{"formula": "Sn substituting for Ru at the Σ3 (112)[1-10] symmetric tilt grain boundary in CsCl-type RuAl", "case": "2.29 solute atoms per nm²", "xc": "r2SCAN", "shortest tin-ruthenium distance [Å]": 2.62, "shortest tin-aluminum distance [Å]": 2.72, "QTAIM (Bader) atomic charge of the Sn solute [e]": -0.30, "grain boundary expansion relative to the clean boundary, measured along the boundary normal [Å]": 0.09}